First-principles data

ScCo3BeB in P6/mmm, no spin by r²SCAN → volume per atom 10.7 Å3/atom
GdPdSb in P6_3mc, No. 186 by r²SCAN → maximum on-site magnetic moment 7.07 Bohr magnetons, magnetic polarization J 0.00 T, magnitude of the spin polarisation of the Fermi-level density of states 0.0 %, E(lowest non-FM order) − E(FM) -3 meV per magnetic atom